First-principles data

Q: What does r²SCAN shifted to the HSE06 gap give for NaLa2AlS5 [Cmc2_1]?
A: The computed E_onset − Eg is 0.50 eV, the photon energy hν at the 10 per micron onset of direct absorption is 3.94 eV, the direct absorption coefficient at 589 nm is 0.00 per μm and the ideal PCE at 0.5 μm absorber thickness (direct transitions only) is 7.4 %.